Calculated properties

## wurtzite GaN [P63mc, #186], v_N–O_N center, charge +1, spin 1/2, about Cs symmetry, nucleus: N with 4 Ga at 1.93 to 1.97 Å, 3.61 Å from the atom with the most spin, mean of 2 alike
r²SCAN on HSE06 geometries results
CQ(¹⁴N): -0.45 MHz
Voronoi spin population of the atom: 0.025 electrons

## h-BN [P63/mmc, #194], Be_B–B_N center, at the measured lattice, charge 0, spin 1/2, about Cs symmetry, nucleus: N with 3 B at 1.49 Å and 1 Be at 1.92 Å, 3.6 Å from the atom with the most spin
r²SCAN on HSE06 geometries results
CQ(¹⁴N): 0.16 MHz
Voronoi spin population of the atom: 0.009 electrons

## w-AlN, Cd_Al defect, charge 0, spin 1/2, about C3v symmetry, nucleus: N with 4 Al at 1.89 Å, 2.87 Å from the atom with the most spin, mean of 3 alike
r²SCAN on HSE06 geometries results
CQ(¹⁴N): 0.16 MHz
Voronoi spin population of the atom: 0.046 electrons